Calculated properties

optB86b-vdW run on LaLuPt2 (#38) finished: calculated band gap = 0.0 eV
HLE16 run on Sr4SSe3 (P4/mmm) (remark: doubtful) finished: mean electron effective mass = 0.52 m_e
PET-MAD-S 1.6+D3(BJ) (machine-learned potential) run on Ga3Al4As7 (#119) (remark: without LO-TO splitting) finished: highest zone-center phonon frequency = 398 cm-1
sX-LDA run on HfZrPtSe6 (#156), -1% biaxial strain in the (0001) plane finished: energy relative to the unstrained cell = 2.549 meV/atom, mean in-plane stress, positive in tension = -1.757 GPa
hybrid DFT (HSE06) run on Zr2AuAg (#99) (remark: doubtful: it includes the strain energy of another functional's geometry) finished: formation energy = -0.4 eV/atom
HSE06+BSE run on ZnHfO3 (#148) finished: refractive index at 589 nm with excitons = 2.164
DFT-PBEsol run on CsNbTeO6 (P312) finished: formation energy = -1.9 eV/atom
hybrid DFT (HSE06) run on NaAl2S3I (#8), -2.25% biaxial strain in the (001) plane finished: calculated smallest direct gap = 3.542 eV